crystal; space group; system; method; remark; result
BeHg3S2Te2; R3m; -; PBEsol; -; min. optical phonon freq. at Γ (imag. as negative) 14.12 cm^-1
C2F6Hg2O6S2; #2; -; r²SCAN+D3(BJ); -; min. optical phonon freq. at Γ (imag. as negative) 37.45 cm^-1
GaHfZr2N4; #10; -; r2SCAN; -; min. optical phonon freq. at Γ (imag. as negative) 98.10 cm^-1
Na2SrCdSb2; #115; -; PBEsol; -; min. optical phonon freq. at Γ (imag. as negative) 40.14 cm^-1
MoPd5Si4; P4/mmm; -; MACE-MPA-0 (machine-learned potential); -; min. optical phonon freq. at Γ (imag. as negative) 29.12 cm^-1
Sc6ZrSnO2; #8; -; PBEsol; -; min. optical phonon freq. at Γ (imag. as negative) 93.99 cm^-1
Ag9InSn2; #187; -; PET-OMat-S (machine-learned potential); -; min. optical phonon freq. at Γ (imag. as negative) 10.25 cm^-1
GeSi5; #164; -1% uniaxial deformation along [0001]; PBEsol; -; min. optical phonon freq. at Γ (imag. as negative) 53.78 cm^-1
Pd6AuCu2Sn3; #47; under biaxial strain of -1.5% in the (010) plane; PBEsol; -; min. optical phonon freq. at Γ (imag. as negative) 58.29 cm^-1
MoIrCuAl5; #156; -; PET-OMat-S (machine-learned potential); -; min. optical phonon freq. at Γ (imag. as negative) 79.50 cm^-1
Ni3SbI3; #6; -; PET-OMat-S (machine-learned potential); -; min. optical phonon freq. at Γ (imag. as negative) 41.56 cm^-1
BaPbNCl; #25; -; rVV10; -; min. optical phonon freq. at Γ (imag. as negative) -58.28 cm^-1
Zr2InTe4; P2/m; -; PBEsol; -; min. optical phonon freq. at Γ (imag. as negative) 43.42 cm^-1
Y3Tl; #221; -; PBEsol; -; min. optical phonon freq. at Γ (imag. as negative) 86.23 cm^-1
Cd5Hg2Se7; #160; -; Stillinger-Weber (force field); -; min. optical phonon freq. at Γ (imag. as negative) 25.43 cm^-1
W4CoAl3; #8; -; PET-OMat-S (machine-learned potential); -; min. optical phonon freq. at Γ (imag. as negative) 68.06 cm^-1
Zr2ZnN; #63; -; PBEsol; -; min. optical phonon freq. at Γ (imag. as negative) 103.9 cm^-1
Ag2NiAl4; #166; -; HSE06; -; min. optical phonon freq. at Γ (imag. as negative) 48.16 cm^-1
SrPtGa; #198; -; PET-OMat-S (machine-learned potential); -; min. optical phonon freq. at Γ (imag. as negative) 35.86 cm^-1
FeCo3Ag; Cmcm; -; EAM (force field); -; min. optical phonon freq. at Γ (imag. as negative) 91.21 cm^-1
C6H15N3O7; P21; at 3 GPa; r²SCAN+D3(BJ); -; min. optical phonon freq. at Γ (imag. as negative) 43.35 cm^-1
Ru5CoNi; #160; -; PET-OMat-S (machine-learned potential); -; min. optical phonon freq. at Γ (imag. as negative) 65.59 cm^-1
CH4; #217; pressure: 1 GPa; HSE06+D3; doubtful: two programs disagree under rVV10; min. optical phonon freq. at Γ (imag. as negative) 200.0 cm^-1
C6H3F3; C2/c; at 4.5 GPa; rVV10; -; min. optical phonon freq. at Γ (imag. as negative) 52.73 cm^-1
Na2LiCoH6; #164; -; r2SCAN; -; min. optical phonon freq. at Γ (imag. as negative) 144.3 cm^-1
LiMg2La; #225; -; SevenNet-0 (machine-learned potential); -; min. optical phonon freq. at Γ (imag. as negative) 130.7 cm^-1
TiCu2Al5; #139; -; PBEsol; -; min. optical phonon freq. at Γ (imag. as negative) 125.2 cm^-1
Hf2TaWS8; P3m1; -; rVV10; -; min. optical phonon freq. at Γ (imag. as negative) 18.33 cm^-1
SrPd3Li2; #191; -; PET-OMat-S (machine-learned potential); -; min. optical phonon freq. at Γ (imag. as negative) 52.86 cm^-1
Pb2MgZnSe4; #6; -; PET-OMat-S (machine-learned potential); -; min. optical phonon freq. at Γ (imag. as negative) 21.52 cm^-1
Ta2WCo9; #160; -; MACE-MPA-0 (machine-learned potential); -; min. optical phonon freq. at Γ (imag. as negative) 85.45 cm^-1
KHSe; P21/m; -; PBEsol; -; "min. optical phonon freq. at Γ (imag. as negative) 39.60 cm^-1; relative permittivity ε_r (electronic contribution, averaged over directions) 3.374; zero-frequency electronic refractive index (directional average) 1.837"